Relaxed structures from a DFT study of C on P's site at the Ga core of the 30° Shockley partial in GaP (F-43m)

They can include metastable forms and reference structures, such as a clean host or a free molecule. Learned potentials proposed many of the starting structures, and made any amorphous part.

The defect in the dipole's cell (CGa288P287, charge +2, net moment 1 μB), relaxed in r2SCAN:
576
Lattice="20.6184 -18.908 0.9328 19.5518 18.908 -0.8187 0 0 15.4207" pbc="T T T"
P 12.014 9.039 -0.34
Ga 27.627 9.821 -0.279
P 16.535 5.897 -0.172
Ga 25.441 6.681 -0.189
P 18.738 9.035 -0.159
P 25.413 9.033 -0.198
Ga 14.256 9.824 -0.232
Ga 20.966 9.816 -0.151
P 14.277 12.199 -0.221
P 21.075 2.743 -0.052
Ga 16.601 3.54 -0.103
Ga 23.286 3.534 -0.07
P 23.227 5.89 -0.135
Ga 18.765 6.675 -0.139
P 20.966 12.176 -0.126
Ga 16.523 12.971 -0.142
Ga 23.188 12.958 -0.149
P 16.578 15.337 -0.073
P 23.207 15.317 -0.082
Ga 18.825 16.135 -0.038
P 12.474 -0.443 0.143
P 18.979 -0.398 0.073
Ga 14.631 0.395 0.059
Ga 21.193 0.387 0.063
Ga 12.495 -2.809 0.277
Ga 25.829 -2.755 0.259
P 28.166 -6.68 0.4
Ga 10.317 -6.058 0.447
P 30.427 -3.465 0.421
Ga 30.403 -5.864 0.494
P 10.347 -3.744 0.454
P 8.073 -6.746 0.567
Ga 5.862 -2.795 0.682
Ga 32.694 -2.735 0.798
P 5.899 -0.417 0.815
Ga 3.751 0.421 0.914
P 39.605 -0.401 1.03
P 32.888 -0.372 1.141
Ga 37.402 0.41 1.073
P 4.052 2.769 1.145
Ga 6.325 3.536 1.215
P 6.381 5.898 1.318
Ga 33.177 3.627 1.417
P 30.953 2.92 1.549
P 33.201 5.969 1.459
Ga 8.636 6.65 1.503
P 9.21 -0.604 1.614
P 10.986 2.693 1.627
Ga 28.771 6.707 1.593
P 28.753 9.056 1.623
Ga 10.891 9.842 1.564
Ga 13.215 3.526 1.738
P 13.162 5.888 1.662
P 26.565 5.911 1.732
Ga 15.4 6.676 1.739
P 15.383 9.041 1.709
Ga 24.3 9.813 1.738
Ga 26.635 3.561 1.772
P 19.887 5.89 1.799
Ga 22.109 6.674 1.791
P 22.08 9.031 1.774
Ga 17.62 9.82 1.764
P 17.633 12.184 1.788
P 24.294 12.169 1.762
Ga 19.866 12.968 1.811
P 17.73 2.748 1.85
P 24.429 2.753 1.852
Ga 19.952 3.532 1.864
P 19.911 15.331 1.882
Ga 22.141 16.129 1.872
P 15.66 -0.399 2.039
P 22.328 -0.403 2.001
P 28.921 -0.393 1.995
Ga 11.304 0.37 1.996
Ga 17.872 0.394 2.003
Ga 24.527 0.399 1.984
Ga 30.972 0.658 2.002
P 17.98 -16.134 2.081
Ga 20.217 -15.341 2.065
P 20.239 -3.542 2.116
Ga 15.783 -2.757 2.136
Ga 22.46 -2.76 2.126
P 20.289 -12.982 2.153
Ga 15.866 -12.169 2.21
Ga 22.525 -12.2 2.169
P 15.87 -9.818 2.238
P 22.547 -9.837 2.202
Ga 24.784 -9.059 2.249
Ga 18.091 -9.038 2.199
P 18.07 -6.682 2.187
P 24.779 -6.693 2.229
Ga 20.293 -5.901 2.176
P 13.577 -3.56 2.222
P 26.979 -3.541 2.223
Ga 13.615 -5.918 2.26
Ga 27.014 -5.911 2.302
Ga 9.189 -2.892 2.305
Ga 29.212 -2.74 2.28
P 29.276 -9.874 2.397
Ga 11.42 -9.068 2.365
P 11.406 -6.721 2.396
P 31.531 -6.68 2.451
Ga 6.959 -5.966 2.508
Ga 33.783 -5.928 2.637
P 6.973 -3.614 2.557
Ga 7.205 0.385 2.626
P 33.838 -3.558 2.706
Ga 36.102 -2.781 2.8
P 2.718 -0.41 2.844
Ga 0.522 0.406 2.887
P 36.316 -0.416 2.991
Ga 34.148 0.412 3.041
P 7.493 2.704 3.132
P 34.253 2.778 3.299
Ga 32.105 6.735 3.408
Ga 9.776 3.436 3.479
Ga 29.865 3.699 3.512
P 9.771 5.827 3.462
P 29.869 6.015 3.534
P 12.013 9.034 3.516
Ga 12.011 6.653 3.565
Ga 14.256 9.816 3.628
Ga 27.639 9.824 3.57
P 14.278 12.187 3.643
P 14.355 2.741 3.708
P 27.721 2.774 3.718
P 16.529 5.892 3.685
P 23.235 5.893 3.719
Ga 18.762 6.673 3.718
Ga 25.448 6.687 3.666
P 18.739 9.035 3.697
P 25.42 9.041 3.656
Ga 20.969 9.819 3.705
P 20.976 12.182 3.73
Ga 16.521 12.964 3.719
Ga 23.203 12.968 3.706
P 21.09 2.747 3.8
Ga 16.592 3.53 3.757
Ga 23.303 3.537 3.775
P 16.574 15.329 3.794
P 23.25 15.333 3.772
Ga 18.816 16.127 3.824
P 19.015 -0.399 3.927
P 25.622 -0.408 3.943
Ga 14.481 0.391 3.937
Ga 21.22 0.392 3.92
Ga 27.795 0.414 3.9
P 21.318 -16.137 3.988
Ga 16.916 -15.33 4.041
Ga 23.563 -15.344 4.01
Ga 19.121 -2.756 4.036
P 12.235 -0.418 4.04
P 16.964 -12.972 4.119
P 23.635 -12.984 4.1
Ga 19.189 -12.187 4.091
P 19.201 -9.828 4.124
Ga 21.429 -9.048 4.126
P 21.414 -6.687 4.113
Ga 16.958 -5.902 4.117
Ga 23.644 -5.912 4.141
P 23.593 -3.55 4.075
P 16.908 -3.545 4.061
Ga 12.442 -2.772 4.137
Ga 25.818 -2.764 4.115
Ga 25.88 -12.209 4.168
P 25.911 -9.84 4.19
Ga 14.763 -9.043 4.178
P 14.742 -6.691 4.173
P 12.549 -9.836 4.26
Ga 28.155 -9.064 4.299
P 28.167 -6.681 4.253
Ga 10.262 -5.899 4.311
Ga 30.407 -5.868 4.345
P 10.222 -3.51 4.324
P 30.433 -3.471 4.262
P 8.066 -6.729 4.421
Ga 5.933 -2.797 4.533
Ga 32.715 -2.768 4.628
P 6.173 -0.428 4.629
Ga 3.924 0.393 4.741
P 39.577 -0.41 4.905
Ga 30.974 0.647 4.938
P 33.02 -0.411 4.95
Ga 37.392 0.41 4.952
P 4.076 2.756 4.992
Ga 6.339 3.524 5.056
Ga 33.202 3.638 5.248
P 6.389 5.891 5.163
P 33.212 5.974 5.319
P 30.988 2.91 5.419
Ga 8.64 6.65 5.351
Ga 10.891 9.842 5.418
P 10.943 2.669 5.506
P 13.15 5.872 5.522
Ga 28.758 6.735 5.488
P 28.75 9.074 5.494
Ga 13.195 3.502 5.603
Ga 26.603 3.561 5.64
P 26.561 5.913 5.593
Ga 15.392 6.667 5.597
Ga 22.113 6.671 5.646
P 15.38 9.034 5.569
P 22.081 9.028 5.63
Ga 17.618 9.815 5.621
Ga 24.301 9.808 5.595
P 17.633 12.181 5.646
P 24.29 12.162 5.623
P 17.74 2.75 5.702
P 24.411 2.748 5.72
Ga 19.964 3.533 5.717
P 19.891 5.89 5.653
Ga 19.867 12.968 5.665
P 19.915 15.331 5.735
Ga 22.145 16.134 5.716
P 15.68 -0.403 5.838
P 29.045 -0.36 5.811
Ga 17.884 0.394 5.827
Ga 20.228 -15.337 5.931
P 22.327 -0.404 5.873
Ga 24.528 0.394 5.859
P 17.999 -16.135 5.954
P 20.291 -12.978 6.011
Ga 22.524 -12.191 6.027
P 18.07 -6.68 6.048
Ga 20.294 -5.901 6.035
P 13.58 -3.564 6.044
P 20.239 -3.542 5.978
Ga 15.785 -2.76 5.976
Ga 22.46 -2.761 5.985
Ga 11.177 0.361 6.045
Ga 15.879 -12.166 6.064
P 15.873 -9.815 6.098
P 22.55 -9.83 6.058
Ga 24.787 -9.054 6.107
Ga 18.095 -9.036 6.058
P 24.784 -6.687 6.083
Ga 13.62 -5.92 6.101
P 26.994 -3.531 6.071
Ga 29.229 -2.72 6.115
P 29.277 -9.875 6.25
Ga 11.423 -9.071 6.188
P 11.41 -6.726 6.187
Ga 27.021 -5.904 6.154
P 31.529 -6.68 6.307
Ga 6.956 -5.985 6.378
Ga 9.157 -2.89 6.373
Ga 33.78 -5.929 6.496
P 6.951 -3.635 6.452
P 33.83 -3.557 6.567
P 2.745 -0.402 6.644
Ga 36.093 -2.777 6.662
Ga 0.541 0.406 6.712
Ga 7.077 0.403 6.679
P 36.276 -0.407 6.863
Ga 34.105 0.455 6.907
P 7.456 2.732 7.008
P 9.153 -0.598 7.059
P 34.244 2.8 7.156
Ga 9.754 3.458 7.348
P 9.763 5.841 7.32
Ga 32.104 6.747 7.27
Ga 29.881 3.631 7.41
P 29.888 5.968 7.394
Ga 12.008 6.658 7.421
P 12.013 9.039 7.372
Ga 27.632 9.809 7.446
P 16.535 5.897 7.54
Ga 25.443 6.678 7.53
P 25.415 9.03 7.516
Ga 14.255 9.822 7.485
P 14.276 12.197 7.504
P 14.377 2.74 7.561
P 27.72 2.785 7.579
Ga 16.603 3.54 7.607
Ga 23.301 3.534 7.648
P 23.231 5.889 7.579
Ga 18.766 6.675 7.572
P 18.739 9.035 7.553
Ga 20.967 9.815 7.56
P 20.967 12.175 7.587
Ga 16.522 12.971 7.574
Ga 23.189 12.957 7.562
P 23.207 15.316 7.63
Ga 27.882 0.445 7.72
P 21.087 2.744 7.663
P 16.576 15.338 7.652
Ga 18.823 16.135 7.679
P 21.325 -16.138 7.848
P 18.983 -0.396 7.789
P 25.695 -0.401 7.789
Ga 14.63 0.395 7.77
Ga 21.199 0.388 7.782
Ga 16.919 -15.328 7.903
Ga 23.571 -15.347 7.86
P 23.638 -12.986 7.949
Ga 19.19 -12.186 7.949
P 16.892 -3.539 7.918
P 23.606 -3.543 7.93
Ga 19.11 -2.753 7.892
P 12.473 -0.444 7.854
P 16.964 -12.971 7.978
Ga 25.885 -12.218 8.018
P 19.205 -9.827 7.98
P 25.913 -9.846 8.044
Ga 14.755 -9.038 8.035
Ga 21.433 -9.045 7.983
P 14.728 -6.683 8.031
P 21.42 -6.684 7.968
Ga 16.948 -5.897 7.974
Ga 23.651 -5.907 7.996
Ga 12.495 -2.81 7.988
Ga 25.834 -2.761 7.966
P 12.531 -9.813 8.117
P 28.164 -6.683 8.108
P 30.42 -3.471 8.115
Ga 28.155 -9.067 8.153
Ga 10.318 -6.06 8.159
Ga 30.402 -5.87 8.201
P 10.347 -3.746 8.165
P 8.076 -6.755 8.283
Ga 5.862 -2.797 8.392
Ga 32.692 -2.771 8.485
P 5.899 -0.418 8.528
Ga 3.751 0.42 8.629
P 32.951 -0.4 8.792
P 39.602 -0.402 8.756
Ga 37.398 0.412 8.807
P 4.052 2.769 8.859
Ga 6.325 3.536 8.927
P 6.381 5.899 9.03
Ga 33.203 3.633 9.124
Ga 30.982 0.657 9.247
P 33.205 5.972 9.177
Ga 8.636 6.651 9.214
P 9.21 -0.604 9.323
P 10.986 2.693 9.336
Ga 10.89 9.844 9.275
P 30.98 2.931 9.383
Ga 13.215 3.526 9.447
P 13.162 5.889 9.373
Ga 28.78 6.689 9.363
P 15.383 9.041 9.424
P 28.758 9.043 9.357
Ga 26.639 3.561 9.532
P 19.888 5.89 9.51
P 26.568 5.908 9.454
Ga 15.4 6.676 9.451
Ga 22.11 6.673 9.504
P 22.08 9.03 9.485
Ga 17.62 9.82 9.476
Ga 24.301 9.812 9.451
P 17.632 12.185 9.502
P 24.295 12.168 9.473
Ga 19.865 12.969 9.523
P 17.731 2.748 9.56
P 24.437 2.75 9.583
Ga 19.953 3.532 9.574
P 19.91 15.332 9.597
Ga 22.14 16.129 9.584
P 22.351 -0.4 9.715
P 28.996 -0.38 9.724
Ga 11.304 0.37 9.706
Ga 17.87 0.393 9.714
Ga 24.561 0.396 9.702
P 17.979 -16.133 9.827
Ga 20.218 -15.341 9.792
P 20.245 -3.54 9.828
Ga 15.782 -2.758 9.848
Ga 22.468 -2.759 9.838
P 15.658 -0.399 9.75
P 20.289 -12.981 9.869
Ga 15.872 -12.168 9.921
Ga 22.525 -12.198 9.882
P 15.871 -9.817 9.949
P 22.549 -9.835 9.914
Ga 18.094 -9.037 9.91
P 18.073 -6.68 9.898
P 24.783 -6.689 9.939
Ga 20.296 -5.899 9.888
P 13.576 -3.561 9.933
P 26.99 -3.534 9.931
Ga 24.786 -9.057 9.961
Ga 13.615 -5.92 9.972
Ga 27.019 -5.907 10.011
Ga 9.189 -2.892 10.015
Ga 29.228 -2.747 9.987
P 29.276 -9.873 10.109
Ga 11.421 -9.073 10.08
P 11.406 -6.725 10.107
P 31.526 -6.676 10.164
Ga 6.959 -5.966 10.219
P 6.974 -3.615 10.267
Ga 7.207 0.386 10.336
Ga 33.773 -5.912 10.356
P 33.811 -3.532 10.433
Ga 36.079 -2.77 10.515
P 2.715 -0.409 10.559
Ga 0.518 0.406 10.608
P 36.247 -0.399 10.709
Ga 34.081 0.481 10.778
P 7.496 2.705 10.842
P 34.181 2.819 11.069
Ga 32.098 6.728 11.141
Ga 9.778 3.438 11.189
P 9.772 5.829 11.172
P 12.013 9.037 11.227
P 29.897 5.925 11.279
Ga 12.012 6.655 11.275
Ga 14.254 9.824 11.339
Ga 27.637 9.829 11.288
P 14.354 2.741 11.418
P 16.529 5.89 11.395
P 23.234 5.893 11.431
Ga 18.761 6.673 11.428
Ga 25.448 6.686 11.387
P 18.739 9.035 11.407
P 25.42 9.04 11.368
Ga 20.968 9.819 11.415
P 14.273 12.199 11.356
P 20.977 12.182 11.44
Ga 16.517 12.973 11.428
Ga 23.203 12.969 11.415
P 21.085 2.745 11.511
P 27.766 2.795 11.469
Ga 16.591 3.529 11.466
Ga 23.295 3.537 11.493
Ga 29.99 3.578 11.538
P 16.563 15.339 11.504
P 23.252 15.333 11.481
Ga 18.807 16.132 11.533
P 19.017 -0.4 11.635
Ga 14.479 0.39 11.647
Ga 21.222 0.39 11.625
Ga 27.854 0.459 11.642
P 21.321 -16.137 11.708
Ga 23.565 -15.343 11.724
Ga 19.12 -2.758 11.746
P 25.679 -0.401 11.657
Ga 16.87 -15.329 11.777
P 16.954 -12.973 11.836
P 23.636 -12.983 11.812
Ga 19.182 -12.189 11.804
P 19.199 -9.829 11.836
Ga 21.429 -9.046 11.838
P 21.417 -6.685 11.824
Ga 16.956 -5.905 11.828
P 16.907 -3.547 11.771
P 23.605 -3.543 11.787
Ga 12.442 -2.772 11.847
Ga 25.835 -2.759 11.83
P 12.234 -0.419 11.75
Ga 25.88 -12.207 11.88
P 25.912 -9.839 11.902
Ga 14.761 -9.049 11.891
P 14.741 -6.696 11.884
Ga 23.649 -5.907 11.853
P 12.547 -9.843 11.972
Ga 28.154 -9.062 12.011
P 28.164 -6.678 11.966
Ga 10.262 -5.9 12.022
P 10.223 -3.51 12.034
P 30.416 -3.469 11.981
P 8.065 -6.726 12.133
Ga 30.402 -5.868 12.061
Ga 5.934 -2.795 12.242
Ga 32.665 -2.708 12.348
P 6.176 -0.426 12.338
Ga 3.928 0.394 12.451
P 39.547 -0.405 12.615
P 32.854 -0.315 12.652
Ga 37.352 0.415 12.665
P 4.082 2.756 12.703
Ga 6.343 3.525 12.767
P 6.391 5.893 12.873
Ga 32.895 3.57 13.017
P 33.175 5.923 13.041
Ga 30.963 0.977 13.147
Ga 8.641 6.652 13.061
Ga 10.892 9.846 13.129
P 10.944 2.669 13.217
C 30.986 2.921 13.167
P 13.151 5.872 13.232
Ga 28.776 6.727 13.198
P 28.75 9.069 13.2
Ga 13.195 3.502 13.312
P 26.567 5.91 13.304
Ga 15.392 6.667 13.306
P 15.38 9.034 13.276
P 22.079 9.029 13.339
Ga 17.618 9.817 13.329
Ga 24.298 9.81 13.304
P 24.289 12.163 13.332
P 17.735 2.748 13.41
P 24.405 2.748 13.431
Ga 19.955 3.533 13.425
Ga 26.599 3.553 13.374
P 19.888 5.89 13.362
Ga 22.109 6.672 13.356
P 17.634 12.182 13.351
Ga 19.867 12.969 13.373
P 19.915 15.332 13.44
Ga 22.146 16.134 13.423
P 15.678 -0.404 13.546
Ga 17.883 0.393 13.534
Ga 20.216 -15.336 13.643
P 22.329 -0.406 13.575
P 29.061 -0.311 13.586
Ga 24.532 0.394 13.561
P 17.981 -16.133 13.669
P 20.287 -12.977 13.722
Ga 22.522 -12.189 13.738
Ga 20.29 -5.906 13.745
P 20.238 -3.546 13.687
Ga 15.784 -2.761 13.686
Ga 22.46 -2.763 13.694
Ga 15.842 -12.199 13.779
P 15.858 -9.839 13.81
P 22.551 -9.827 13.768
Ga 18.081 -9.049 13.768
Ga 24.789 -9.048 13.818
P 18.065 -6.689 13.758
P 24.791 -6.678 13.796
Ga 13.62 -5.922 13.811
P 13.579 -3.565 13.754
P 27.011 -3.508 13.791
Ga 11.178 0.361 13.755
Ga 11.421 -9.072 13.899
P 11.409 -6.727 13.896
Ga 27.029 -5.888 13.869
Ga 29.254 -2.693 13.851
P 29.278 -9.873 13.961
P 31.527 -6.675 14.019
Ga 6.953 -5.977 14.085
Ga 9.158 -2.889 14.083
Ga 33.771 -5.901 14.202
P 6.95 -3.629 14.161
P 33.806 -3.519 14.274
P 2.744 -0.401 14.348
Ga 36.075 -2.764 14.37
Ga 0.539 0.406 14.411
Ga 7.079 0.404 14.389
P 36.216 -0.394 14.574
Ga 34.028 0.469 14.648
P 7.458 2.733 14.719
P 9.155 -0.598 14.769
P 34.177 2.814 14.847
Ga 30.015 3.551 14.851
P 9.764 5.842 15.03
Ga 32.086 6.751 14.97
Ga 9.755 3.458 15.058
P 29.897 5.915 15.08
Ga 12.009 6.658 15.131
P 14.377 2.74 15.271
P 27.784 2.803 15.264
Ga 27.836 0.467 15.446
P 21.328 -16.138 15.55
P 25.663 -0.398 15.502
Ga 16.865 -15.329 15.597
Ga 23.573 -15.346 15.566
P 16.891 -3.541 15.627
P 23.602 -3.545 15.64
Ga 19.107 -2.755 15.6
P 16.953 -12.975 15.688
P 23.639 -12.985 15.658
Ga 19.18 -12.19 15.658
Ga 25.886 -12.217 15.728
P 19.2 -9.831 15.69
Ga 14.751 -9.041 15.744
Ga 21.429 -9.048 15.693
P 14.727 -6.686 15.74
P 21.418 -6.687 15.678
Ga 16.946 -5.9 15.683
Ga 23.648 -5.907 15.707
P 12.528 -9.81 15.829
P 25.914 -9.845 15.754
Ga 28.156 -9.065 15.863
